DFT results

r2SCAN meta-GGA run on La₂InSi₂ (space group P4/mbm) finished: interband imaginary permittivity ε″ at 3 eV = 16, interband imaginary permittivity ε″ at 5 eV = 7.4
r2SCAN meta-GGA run on YPt2B2 (space group C2/c) finished: interband imaginary permittivity ε″ at 3 eV = 10, interband imaginary permittivity ε″ at 5 eV = 8.2
r2SCAN meta-GGA run on ordered YNi₂Ge₀.₅Si₁.₅ (space group P4̄m2) finished: interband imaginary permittivity ε″ at 3 eV = 9.6, interband imaginary permittivity ε″ at 5 eV = 9.5
r2SCAN meta-GGA run on LiMgPd₂In₂ (space group P3̄m1) finished: interband imaginary permittivity ε″ at 0.5 eV = 21, interband imaginary permittivity ε″ at 0.75 eV = 20, interband imaginary permittivity ε″ at 1 eV = 35, interband imaginary permittivity ε″ at 1.25 eV = 37, interband imaginary permittivity ε″ at 1.5 eV = 18, interband imaginary permittivity ε″ at 2 eV = 7.2